Task: estimate the PBEsol (partly with r²SCAN force constants) + T-matrix and Boltzmann transport result for substitutional P on the Mg site (PMg) in periclase (MgO) (charge +1, no free-carrier scattering, 1e20 defects/cm³) (remark: the same calculation in r2SCAN missed its lab check on dopants that give free carriers).
Answer: mean phonon-defect scattering rate from the mass change alone (2 THz) 0.0078 ns⁻¹, mean phonon-defect scattering rate from the mass change alone (3 THz) 0.045 ns⁻¹, mean phonon-defect scattering rate from the mass change alone (4 THz) 0.17 ns⁻¹, mean phonon-defect scattering rate from the mass change alone (6 THz) 1.6 ns⁻¹, mean phonon-defect scattering rate from the mass change alone (8 THz) 15 ns⁻¹ and mean phonon-defect scattering rate from the mass change alone (12 THz) 5.3 ns⁻¹